Simulation summary

compound	system	functional	remark	result
amorphous In-Ga oxide (In:Ga = 3:1)	In atom (bonded to 5 O; 3.38 Å from the defect) at an O vacancy holding one H (charge +1; as H on metal; the missing O was bonded to 3 In and 1 Ga; nearest metals In at 2.1 Å, Ga at 2.2 Å, In at 2.2 Å, In at 2.5 Å and In at 3.4 Å)	HSE06 on r²SCAN geometries	such values missed their lab check, which had only other elements; a learned potential made the glass	quadrupole coupling C_Q of ¹¹⁵In 303 MHz
amorphous In-Ga-Zn oxide (In:Ga:Zn = 1:3:2)	Zn atom (bonded to 4 O; 3.68 Å from the defect) at an O vacancy (charge +2; the missing O was bonded to 2 In and 1 Ga; nearest metals In at 2.2 Å, Ga at 2.8 Å, In at 3.0 Å, Zn at 3.2 Å and Ga at 3.3 Å)	LAK on r²SCAN geometries	such values missed their lab check; a learned potential made the glass	quadrupole coupling C_Q of ⁶⁷Zn 26.9 MHz
single Mn adatom on 3%-biaxially-tensile-strained monolayer MoS$_{2}$	-	HSE06//r²SCAN+rVV10	the same calculation in r2SCAN+rVV10 missed its lab check on barriers; the program warned about an electronic state; may depend on the cell and k-mesh; assumes that the spin changes freely along the path; functionals disagree on its spin	hopping diffusion barrier in the easiest direction 0.210 eV
Ge(111), with one H on each top Ge atom	etch step (*Ge)SiBr3 + H2O(g) → *GeH + SiBr3(OH)(g) (H2O breaking the last Si-Ge back bond), 1.25 nm² cell	transition-state theory on HSE06-D3(BJ)//r²SCAN+rVV10	r2SCAN+rVV10 missed its lab check on barriers	log10 of the rate of crossing the barrier in s⁻¹ (from the gas at 1 Torr, per free site, 25 °C) -25.4; log10 of the rate of crossing the barrier in s⁻¹ (from the gas at 1 Torr, per free site, 250 °C) -13.7; log10 of the rate of crossing the barrier in s⁻¹ (from the gas at 1 Torr, per free site, 600 °C) -7.4; log10 of the rate constant of crossing the barrier in s⁻¹ (from the adsorbed state, 25 °C) -20.0; log10 of the rate constant of crossing the barrier in s⁻¹ (from the adsorbed state, 250 °C) -7.3